Computed values

a free-standing (111) film of 5 cation layers cut from cubic (Fm-3m) HfO2, at +3% biaxial strain, bare, held to its symmetry | r²SCAN+rVV10 (remark: the same calculation in HSE06 missed its lab check; keeps its phase only while its symmetry is held; the k-mesh can miss a band edge) | ionisation energy (from the bulk band edge, mean of both faces) 6.94 eV
gas-phase reaction Ir(iPr-amd)(cod) → Ir(iPr-amd) + cod, cod: 1,5-cyclooctadiene, iPr-amd: N,N'-diisopropylacetamidinato | r²SCAN-D4//PBE0-D3(BJ) (remark: not checked against measurements) | bond dissociation enthalpy at 298 K 482.6 kJ/mol
an isolated pair of neutral Ge and Re atoms, lowest electronic state found, classical scattering by the repulsive part of the potential, by centre-of-mass energy | scalar-relativistic Hartree-Fock (remark: not checked against measurements) | momentum-transfer cross section (at 100 eV) 4.73 Å² | momentum-transfer cross section (at 300 eV) 2.98 Å² | momentum-transfer cross section (at 1000 eV) 1.68 Å² | momentum-transfer cross section (at 3000 eV) 0.945 Å²
Hf/C co-substituted wurtzite AlN (8.33% of cation sites Hf, 8.33% of anion sites C), unstressed single-domain crystal, disorder represented by a single Al44Hf4C4N44 quasirandom cell | HSE06 (remark: the same calculation in r2SCAN+rVV10 missed its lab check) | piezoelectric constant d33 8.3 pm/V | piezoelectric constant d31 -3.0 pm/V | piezoelectric constant d15 -2.0 pm/V | piezoelectric constant d33,f of a clamped film (along c) 6.31 pm/V
Ti in place of one Si atom 0.4 Å below the Sc-terminated ScSi(010) surface, axes c < a < b | BEEF-vdW on rescaled rev-vdW-DF2 geometries (remark: the same calculation in rev-vdW-DF2 missed its lab check on pure metals; magnetic, but relaxed without spin; reference state: run without spin, though it may be magnetic) | segregation energy (from the like site 5.4 Å deep, negative if this site is favored) -0.26 eV
the reaction W(CH3NCH2)(N(CH3)2)* → W(N(CH3)2)* + CH3NCH2* on Si-terminated tetragonal WSi2(112) | harmonic transition-state theory on r²SCAN+rVV10//rev-vdW-DF2 (remark: the same calculation in rev-vdW-DF2 missed its lab check on barriers; a much lower path may exist; an earlier saddle may be higher) | log10 of the forward rate constant in s⁻¹ (200 °C) 0.0 | log10 of the forward rate constant in s⁻¹ (300 °C) 2.5 | log10 of the forward rate constant in s⁻¹ (400 °C) 4.3
the gas-phase dissociative electron attachment e⁻ + NbO2(OH) → NbO(OH)⁻ + O | PBE0-D3(BJ)//ωB97X-D3(BJ) (remark: not checked against measurements; a ground state's spin is unsure) | thermochemical threshold energy at 0 K 5.48 eV
aqueous Si(OSiH3)(OH)2-OSiH3 + H2O2 reaction (Si–O cleaved, etchant O–O bond preserved, SiO2 cluster model), 1 M etchant, 3 more waters treated explicitly, associative channel | PBE0-D3(BJ)/SMD//B3LYP-D4 (remark: this method missed its lab check) | Gibbs energy of the reactant complex relative to the separated reactants (25 °C) 16.4 kJ/mol | Gibbs energy of the first transition state relative to the separated reactants (Si-O forms and H transfer, 25 °C) 72.0 kJ/mol | Gibbs energy of the first intermediate relative to the separated reactants (adduct, 25 °C) 68.3 kJ/mol | Gibbs energy of the second transition state relative to the separated reactants (H transfer, 25 °C) 81.0 kJ/mol | Gibbs energy of the second intermediate relative to the separated reactants (adduct, 25 °C) 82.2 kJ/mol | Gibbs energy of the third transition state relative to the separated reactants (Si-O breaks, 25 °C) 86.3 kJ/mol
rutile TiO2, V_Ti, charge -4, atom: O with 2 Ti at 1.80 to 1.81 Å, 2.1 Å from the defect | PBEsol ΔSCF on r²SCAN geometries (remark: such values missed their lab check) | core-level O 1s binding-energy shift (relative to the perfect crystal) -0.39 eV
gaseous TiCp2Cl⁻, triplet, anion of: chlorobis(cyclopentadienyl)titanium | B2GP-PLYP-D3(BJ)//ωB97X-D3(BJ) (remark: the singlet is spin-contaminated, so the true gap may differ much) | electronic energy of the singlet relative to the triplet 0.19 eV
a-Si3N4 with 4.3 NH2/nm² and 4.3 NH/nm², reaction N-H* + APTES → N-Si(OEt)2(C3H8N)* + EtOH (APTES = (3-aminopropyl)triethoxysilane), 1.16 nm² supercell, gas pressure 10 Pa | transition-state theory on optB88-vdW//r²SCAN+rVV10 (remark: r2SCAN+rVV10 missed its lab check on sticking probabilities; a higher saddle may lie on the way; crowded by its periodic images; its edge-sharing tetrahedra may be unusually reactive; one patch of a glass that a learned potential made; the slab has a lower form; with estimated vibrations) | log10 of the net rate per site in s⁻¹, ignoring competing reactions (150 °C) -4.3 | log10 of the net rate per site in s⁻¹, ignoring competing reactions (250 °C) -3.7 | log10 of the net rate per site in s⁻¹, ignoring competing reactions (350 °C) -3.8 | log10 of the net rate per site in s⁻¹, ignoring competing reactions (450 °C) -3.9
Ru(0001)-p(2×2)-O (θ = 1/4, hcp sites), In atom (in CH3In; bonded to C, and to 3 Ru of the surface) of reacted InMe3 (split into CH3In (on Ru) and 2 × CH3 (on Ru)), surface coverage 0.99 nm⁻² | r²SCAN+rVV10 (remark: other products may be lower) | bond length In-C 2.13 Å | shortest bond length In-Ru (to the surface) 2.71 Å | longest bond length In-Ru (to the surface) 2.76 Å | height above the adsorbate-free surface's top heavy atom 1.1 Å
Sn5Rh3Y2 (#36), relaxed using the r2SCAN functional, a the shortest axis and b the longest | r2SCAN | mean Fermi velocity 4.82 ×10⁵ m/s
metathesis reaction PtCl2(CO)2(g) + SiH3N(CH3)2(g) → Pt(N(CH3)2)Cl(CO)2(g) + SiH3Cl(g) | r²SCAN-D4//ωB97X-D3(BJ) (remark: not checked against measurements) | activation enthalpy at 298 K (from separated reactants, singlet path) 44.0 kJ/mol
V_O–H complex near the a-Al2O3/bixbyite In2O3(001) interface, in bixbyite In2O3, 4.7 Å from interface 1 | HSE06 (remark: one site in one model; not checked against measurements) | binding energy (positive if bound) relative to interstitial H 7.3 Å into the bixbyite In2O3 (Fermi level at the CBM of bixbyite In2O3) 0.42 eV
Pbca Hf0.5Zr0.5O2 with 6.25% Sc cation-site substitution, 1.56% compensating O-site vacancies and 3.12% uncompensated O-site vacancies, 0 GPa, Hf15Zr15Sc2O61 quasirandom supercell, single configuration | r²SCAN+rVV10 (remark: not checked against measurements) | energy relative to the polar Pca21 phase -13.9 meV per formula unit
O3 adsorbed on bare hexagonal La2O3(0001), coverage 0.83 per nm², intact | r²SCAN+rVV10 | shortest bond from adsorbate O to surface La 2.71 Å | largest change in O-O bond length on adsorption 0.090 Å
bare Co(0001) surface, surface Co atom (bonded to 9 Co, and to C of the adsorbate; 0.1 Å above the adsorbate-free surface's top heavy atom; one of 2 alike) beside intact adsorbed aniline, surface coverage 1.19 nm⁻² | r²SCAN+rVV10 | shortest bond length Co-Co 2.43 Å | longest bond length Co-Co 2.59 Å | bond length Co-C (to the adsorbate) 2.04 Å
amorphous WO3 with 4.1 OH per nm² (a model of tungsten's native oxide), reaction O-H* + MoF6 → O-MoF5* + HF, 1.46 nm² cell | r²SCAN+rVV10 (remark: this method missed its lab check on barriers; one patch of a glass that a learned potential made) | activation barrier (from the adsorbed state) 0.86 eV | transition-state energy (relative to the separated reactants) 0.33 eV
ScF3(100) at its fivefold site, reaction ScCl* + 2 F* → Sc vacancy + ScF2Cl(g) at a top Sc atom (originally bonded to 5 F), cell area 1.62 nm² | r²SCAN+rVV10 (remark: not checked against measurements; the vacancy's form may be peculiar to r2SCAN+rVV10) | desorption energy of the etch product 5.47 eV
C (#227), Fe_C, neutral charge state | r2SCAN | distance from Fe to C (the 4 nearest C) 1.74 Å | stretching force constant between Fe and C (the 4 nearest C) 28.1 eV/Å²
reaction 15 CuAl2(s) + Al(CH3CH(CH2)CH3)3(g) → 4 Al4C3(s) + 15 CuAl(s) + 27/2 H2(g) | rev-vdW-DF2 (remark: this method missed its lab check, putting depositions too far uphill) | electronic reaction energy -0.11 eV | reaction free energy with each gas at 1 bar (200 °C) -8.96 eV | reaction free energy with each gas at 1 bar (300 °C) -10.18 eV | reaction free energy with each gas at 1 bar (400 °C) -11.41 eV
HfAl3 (#139), V_Al, Al(4d) site in the D0_22 phase | r²SCAN + dilute-defect thermodynamics (remark: not checked against measurements) | effective formation energy at low temperature (stoichiometric crystal) 2.62 eV
B-doped silica glass with B/Si = 4/15 (simulated as Si30B8O72), reaction Si-O + HF → Si-F + H-O of one molecule with one Si-O bond, site selected as typical, Si–O distance 1.63 Å, first shell of 4 O for the attacked Si and 2 Si for the leaving O, Si–O–Si = 124° | rev-vdW-DF2 on r²SCAN+rVV10 geometries (remark: the same calculation in r2SCAN+rVV10 missed its lab check on reaction energies; the glass is a bond-switching model) | reaction energy (from the free gas and the empty glass, negative if favourable) -0.01 eV
pristine (010) facet of Pnma NiSi (smallest lattice constant b), N atom (bonded to N, and to Si and Ni of the surface) of intact adsorbed N2O, surface coverage 0.89 nm⁻² | r²SCAN ΔSCF on r²SCAN+rVV10 geometries (remark: its lab check passed, but had no case like this; the thin slab distorts; the surface is metastable, as it has a lower form; at best metastable, as a reacted form is lower; a bond of the surface opens) | core-level N 1s binding energy (from the Fermi level, calibrated to one measured line) 397.73 eV
aqueous cleavage of the Sn-O bond of Sn(CH3)(OH)2-OSn(OH)2CH3 (a cluster model of a tin-oxo resist) by acetic acid, pathway with the entering group first bound to the metal, at 1 M etchant with 3 more explicit waters | ωB97M-V/SMD//B3LYP-D4 (remark: this method missed its lab check; rough, as its top isn't a saddle; the metal has fewer neighbors than in many solids, so may react far more easily than its film; the metal may hold too few waters; ωB97M-V's barriers on metals are below measured ones; forms with a further bridge, which can be much lower, were left out) | Gibbs energy barrier at 25 °C (largest rise from the reactants or any minimum reached first) 21.9 kJ/mol | log10 of the Eyring rate per bond in s⁻¹ (25 °C, 1 mol/L of etchant) 9.0
amorphous indium gallium zinc oxide with an atomic ratio of In:Ga:Zn = 2:3:1, O atom (of a hydroxyl; neighbours Ga at 2.00 Å (which has 4 O), In at 2.28 Å (5 O), Zn at 2.37 Å (5 O); H at 0.974 Å; 0.97 Å from the defect) at interstitial H (charge +1; as a hydroxyl; nearest metals Ga at 2.4 Å, Zn at 2.8 Å, In at 2.8 Å, In at 3.4 Å and In at 3.5 Å) | r2SCAN (remark: not checked against measurements; a learned potential made the glass; without the cell's charged background, about 0.2 eV higher per unit of positive charge; with the core hole its sign may differ) | initial-state O 1s binding-energy shift (relative to its element's mean in the defect-free film) 1.43 eV | initial-state O 1s binding-energy shift (relative to the same atom without the defect) 1.89 eV
gaseous methyl isocyanide (CNMe), C atom (bonded to N), molecule in vacuo | r²SCAN on r²SCAN+rVV10 geometries | Bader charge of C (ground state) 0.91 e | Bader charge of C (with the core hole, counting its charge) 0.64 e
aqueous [Ti(C6H5O3)(OH)3(H2O)], octahedral, singlet, ligand bound by 1 carbonyl O and 1 phenolic O; ligand, in any protonation state: maltolate | ωB97M-V/SMD//B3LYP-D4 with 12 explicit outer waters | total intrinsic atomic orbital charge on the outer waters -0.04 e
zinc-blende GaAs (F-43m), Mg on Ga's site, in the growth that favours it most, with chemical potentials relative to the elements of -1.28 eV for Mg and -0.85 eV for Ga | r²SCAN with HSE06 band edges + a hydrogenic model with r²SCAN's band mass (remark: not checked against measurements) | formation energy with Fermi level at valence band top (charge 0) 1.07 eV
quartz (SiO2) (#154), nearest-neighbor F_i–F_i pair, charge -1, spin 1/2, about C1 symmetry, nucleus: Si with 4 O at 1.60 to 1.66 Å, 1.66 Å from the atom with the most spin | r²SCAN on HSE06 geometries (remark: this charge is never the stable one; HSE06, which gave the structure, may spread the hole too far) | net spin on the atom (in its Voronoi cell) -0.002 electrons
HfSiO4 (#141), C_i, at the energy minimum of the migration path | PBEsol (remark: a rival form or path lies close; not checked against measurements) | lowest principal value of the elastic dipole (positive if it expands the crystal) (charge -2, Fermi level at the valence band top) 9.5 eV | middle principal value of the elastic dipole (positive if it expands the crystal) (charge -2, Fermi level at the valence band top) 13.6 eV | highest principal value of the elastic dipole (positive if it expands the crystal) (charge -2, Fermi level at the valence band top) 20.8 eV